First-principles data

InGaZnO<sub>4</sub> in the amorphous state, In atom (bonded to 4 O at 2.03 to 2.09 Å), defect-free, melt-quenched sample 5; LAK on r2SCAN geometries (remark: such values missed their lab check, which had only other elements; a learned potential made the glass); ¹¹⁵In NQCC (C_Q) 223 MHz